Crystal	Symmetry	System	Method	Result
Ga₂Fr₂P₂O	C2/m, no. 12	in the Fr₂Ga₂As₂O lattice	DFT (PBEsol)	lowest zone-center optical phonon frequency (negative if imaginary) 35.59 1/cm
orthorhombic VInO₄	-	ε_[100] = -1.6%, uniaxial	r2SCAN meta-GGA	lowest zone-center optical phonon frequency (negative if imaginary) 107.9 1/cm; ε∞ (isotropic average) 3.854; long-wavelength index of refraction (isotropic average) 1.963